DFT results

- tetragonal Cs₂GeF₆ in No. 136: r²SCAN+rVV10 density 3.23 g/cm³, energy above competing phases 82 meV/atom, cohesive energy 4.20 eV/atom [experimental value: Cs2GeF6 (I1_1, Fm-3m): density 4.1 g/cm³]
- monoclinic NbMgNa₃O₅ in No. 15: r2SCAN meta-GGA density 3.92 g/cm³, energy above competing phases 27 meV/atom, cohesive energy 5.08 eV/atom
- tetragonal FeCuYBaO₅ in No. 99: r²SCAN+U density 6.10 g/cm³, energy above competing phases -14 meV/atom
- KBaLu(BO3)2 in R3m: r2SCAN meta-GGA density 5.29 g/cm³, cohesive energy 6.38 eV/atom
- hexagonal MgLiB in No. 194: r2SCAN meta-GGA density 1.56 g/cm³, energy above competing phases 36 meV/atom, cohesive energy 3.28 eV/atom, states at Fermi level 0.20 per eV per atom
- rhombohedral ReAg₃O₅ in No. 148: r2SCAN meta-GGA density 6.45 g/cm³, energy above competing phases 129 meV/atom, cohesive energy 4.24 eV/atom, states at Fermi level 0.09 per eV per atom
- Ti2GaC MAX phase in P63/mmc: r2SCAN meta-GGA density 5.41 g/cm³, energy above competing phases -18 meV/atom, cohesive energy 5.81 eV/atom, states at Fermi level 0.31 per eV per atom
- Ce3Au3Bi4 in I-43d: r²SCAN+rVV10 density 11.35 g/cm³, energy above competing phases -76 meV/atom, cohesive energy 4.30 eV/atom
- rhombohedral Ge₂SeI₂ in No. 166: r²SCAN+rVV10 density 5.37 g/cm³, energy above competing phases 46 meV/atom, cohesive energy 2.98 eV/atom
- BiBr in C2/m: vdW-DF-cx density 7.07 g/cm³, energy above competing phases 31 meV/atom
- hexagonal BeTaSi in No. 194: r2SCAN meta-GGA density 9.51 g/cm³, cohesive energy 5.77 eV/atom, states at Fermi level 0.30 per eV per atom
- rhombohedral Rh₁₅Sm₂ in No. 166: DFT (PBE) density 11.20 g/cm³, energy above competing phases 63 meV/atom, states at Fermi level 1.24 per eV per atom
- CoFeCl6 in Fdd2: r²SCAN+U+rVV10 density 2.99 g/cm³
- Ni2Zn2B in C2/m: r2SCAN meta-GGA density 8.05 g/cm³, energy above competing phases 17 meV/atom, cohesive energy 3.92 eV/atom, states at Fermi level 0.29 per eV per atom
- tetragonal NbO₂ in No. 141: r2SCAN meta-GGA density 5.85 g/cm³, energy above competing phases 72 meV/atom, cohesive energy 6.76 eV/atom, states at Fermi level 0.24 per eV per atom [experimental value: NbO2 (I41/a): density 5.9 g/cm³ (single crystal, 293 K); NbO2 (tetragonal, I41/a): cohesive energy 6.9272 eV per atom (0 K)]
- rhombohedral IrRuF₆ in No. 148: r2SCAN meta-GGA density 6.94 g/cm³, energy above competing phases 20 meV/atom, cohesive energy 4.03 eV/atom
- hexagonal Fe₃Ti₄ in No. 191: DFT (PBE) density 6.07 g/cm³, energy above competing phases 148 meV/atom, cohesive energy 5.34 eV/atom, states at Fermi level 0.78 per eV per atom
- rhombohedral MnNi₂TeO₆ in No. 146: r²SCAN+U density 6.06 g/cm³
- Ag2Se in P4212: r²SCAN+D4 density 7.25 g/cm³, energy above competing phases 31 meV/atom [experimental value: Ag2Se (α, orthorhombic, P212121): density 8.25 g/cm³ (pycnometric)]
- monoclinic CsSb₂F₇ in No. 15: r2SCAN meta-GGA density 4.62 g/cm³, energy above competing phases -9 meV/atom, cohesive energy 3.85 eV/atom
- EuPdGa in Pnma: r2SCAN meta-GGA density 8.64 g/cm³, energy above competing phases -20 meV/atom, cohesive energy 3.82 eV/atom, states at Fermi level 0.91 per eV per atom
- monoclinic PtLi₂S₂ in No. 12: r²SCAN+D4 density 5.54 g/cm³, energy above competing phases 70 meV/atom
- triclinic CoLi₃O₃ in No. 1: r2SCAN meta-GGA density 3.84 g/cm³, energy above competing phases 92 meV/atom, cohesive energy 4.33 eV/atom
- BaCrO2 in Cmcm: r²SCAN+U+rVV10 density 5.51 g/cm³, energy above competing phases 81 meV/atom
- double perovskite UZnBa₂O₆: r2SCAN meta-GGA density 7.56 g/cm³, energy above competing phases 5 meV/atom, cohesive energy 5.83 eV/atom
- LaO2 in C2/m: r2SCAN meta-GGA density 6.02 g/cm³, energy above competing phases 132 meV/atom, cohesive energy 6.21 eV/atom
- monoclinic SiTeS in No. 14: r²SCAN+D4 density 3.52 g/cm³, energy above competing phases 25 meV/atom
- calcite-type FeCO₃: r2SCAN meta-GGA density 3.98 g/cm³, energy above competing phases 23 meV/atom, cohesive energy 5.60 eV/atom [experimental value: density 3.96 g/cm³ (siderite, specific gravity)]
- zincospiroffite (Zn₂Te₃O₈): r2SCAN meta-GGA density 5.54 g/cm³, energy above competing phases -15 meV/atom, cohesive energy 3.78 eV/atom
- Ba5Rh5Sn in P-6m2: r2SCAN meta-GGA density 6.85 g/cm³, cohesive energy 3.93 eV/atom, states at Fermi level 0.94 per eV per atom
- rhombohedral Al₅Ni₆Co₂Si₃ in No. 146: DFT (PBE) density 6.04 g/cm³, energy above competing phases 10 meV/atom, cohesive energy 4.95 eV/atom, states at Fermi level 0.20 per eV per atom
- rhombohedral Al₉Ga₄Co₁₃Mn₆ in No. 166: r2SCAN meta-GGA density 6.92 g/cm³, cohesive energy 4.20 eV/atom, states at Fermi level 0.26 per eV per atom